At the MACE-MPA-0 (machine-learned potential) level, Cs2KCr3Te6 in C2/m shows a bulk modulus of 33 GPa.
At the DFT-LDA level, the (11-20) surface of In2Ga2BAs5 in R3m (8.0 Å film) shows an electron affinity of 4.20 eV.
According to PBEsol+D3(BJ), Pb substituting for Ge (site 3 of 3) in K2Cu3Ge5O14 in P-1 (1 in 5) (remark: doubtful) has a net spin moment of the cell of 0.000 μB and a largest spin moment on one atom of 0.000 μB.
At the DFT-LDA level, a (11-20)-oriented Ge2Te3 surface in R-3m (slab thickness = 8.1 Å) (remark: doubtful: it includes the strain energy of another functional's geometry) shows a surface energy of 0.43 J/m².